Simulation summary

## HfSnSSe3 (P3m1), Br_Se (site 2 of 3), 8.33% Br doping
PBE+D3(BJ) results
lattice constant a: 3.736 Å
lattice constant c: 12.09 Å
mean distance from the doped site to its 3 nearest neighbours: 2.796 Å
change in volume per atom: -0.108 %

## NbMo2 (P-3m1), Sn_Nb, +2.4% (0001) biaxial strain ({111} of the parent cubic lattice), 11.1% Sn-doped
GGA-PBEsol results
lattice constant a: 4.575 Å
lattice constant c: 2.714 Å
mean distance from the doped site to its 8 nearest neighbours: 2.827 Å
change in volume per atom: 0.556 %